Simulation summary

Within DFT-HSE06, Ba2GdInSe5 (Cmc21) is found to have a μ_spin(Gd) of 7.00 μ_B.